Simulation summary

m-O2Zr, defect pair of Zr-site Nb and Zr-site Y, charge -1, spin 1/2, about C1 symmetry, nucleus: Nb with 7 O at 2.01 to 2.28 Å, part of the defect and with the most spin
functional: PBEsol on HSE06 geometries
remark: transition-metal guests' couplings missed their lab check; the orbital term is left out, and may be large
axial ⁹³Nb hyperfine coupling b (A∥ = a + 2b): 76.1 MHz